compound, system, method, remark, core-level Zn 2p3/2 binding-energy shift (relative to the substrate's own line) [eV]
hydroxylated (0001) slab of wurtzite ZnO (bridging OH: 5.6 nm⁻²), "surface Zn atom (bonded to 3 O; 1.5 Å below the adsorbate-free surface's top heavy atom) beside reacted AlMe3 (split into C2H6Al (on O) and CH3 (on Zn)), coverage 0.92 per nm²", HSE06 ΔSCF on r²SCAN+rVV10 geometries, "its lab check passed, but had no case like this; the slab has an unscreened polarization field; the slab's own field lowers the top's lines by roughly 0.2 eV against the substrate's; other products may be lower", 0.68